First-principles data

formula; symmetry; case; functional; remark; result; experiment
NaCaZrNbO6; P21, No. 4; -; HSE06; -; theoretical energy band gap 4.76 eV; -
Ag2CdSiTe2Se2; C2; -; G0W0 from r²SCAN (with r²SCAN's spin-orbit coupling added); -; "theoretical G0W0+SOC direct band gap 1.31 eV; theoretical G₀W₀+SOC gap difference Eg(direct) − Eg(fundamental) 0.00 eV"; -
diiron trioxide; Cmc21, No. 36; -; r²SCAN+U; -; "modulus of rigidity (G) 22 GPa; Young's modulus of elasticity 60 GPa"; Fe2O3 (hematite, R-3c): shear modulus 91 GPa (298 K), Young's modulus 275 GPa
MgZn3O4; Pmn21; -; a learned potential, harmonic, on a structure that the potential relaxed and DFT didn't; -; "lowest Γ-point optical phonon frequency from a machine-learned potential (negative if imaginary) 100 cm⁻¹; maximum phonon frequency at Γ from a machine-learned interatomic potential (no NAC) 588 cm⁻¹; lowest phonon frequency at cell-doubling wavevectors from a machine-learning potential (negative if imaginary) 76 cm⁻¹; wavenumber of the largest imaginary mode from a machine-learned force field (written as negative, 0 if absent) 0 cm⁻¹; maximum phonon frequency (machine-learning potential) 679 cm⁻¹; first moment of the normalised phonon DOS from a machine-learned potential 353 cm⁻¹"; -
Li2BaSrSb2; Pmc21; (102) surface; r2SCAN; -; γ_surf 0.57 J/m2; -
Fe-Co-Pt compound FeCoPt7; P312, No. 149; -; r2SCAN; the magnetic order is undecided; "maximum local magnetic moment 3.50 μB; μ_0M_s 0.69 T; abs(P(EF)) 28 %; energy of the lowest non-ferromagnetic order relative to the ferromagnetic state 2 meV per magnetic atom"; -
PbSn9O20; Cmmm; -; r²SCAN+rVV10; -; "modulus of rigidity (G) 92 GPa; Young's modulus of elasticity 241 GPa"; -
GeS; P-3c1; -; optB86b-vdW; -; magnetization M 0.00 μ_B/atom; -
MgS5Br4; P1, No. 1; -; HSE06; -; theoretical energy band gap 2.68 eV; -
cobalt iron nitride (Co3FeN4); P-43m, No. 215; -; r2SCAN; -; "density 6.32 g/cm³; decomposition energy ΔEd (compound minus competing phases) 126 meV atom⁻¹; E_coh 4.69 eV/atom; density of states at the Fermi level 0.49 per eV per atom"; -
lithium aluminum tetrafluoride; P21/c, No. 14; -; r2SCAN; -; "density 3.15 g/cm³; E_coh 5.09 eV/atom"; -
digallium trisulfide; P-3c1, No. 165; -; r²SCAN+rVV10; -; formation energy -0.77 eV/atom; Ga2S3 (Cc): formation enthalpy -122.8 kcal/mol (298 K)